When γ-InSe (R3m) with 2 % of the Se atoms substituted by P, i.e. 3.4×10²⁰ P per cm³ (bulk layered host, neutral dopants in periodic supercell geometry at the site neighboring 3 In (bottom half of the layer in z), lattice held at undoped r2SCAN+rVV10 values, site sym. 3m, w/o SOC) is calculated with r2SCAN on r2SCAN+rVV10 geometries (remark: the same calculation in HSE06 missed its lab check; another form is close in energy, and other methods may prefer it), the c-axis optical mass m*_opt (undoped host, rigid bands, same hole concentration) is 0.212 m_e and the rigid-band in-plane (⊥ c) optical effective mass of the undoped host at the same hole density is 1.41 m_e.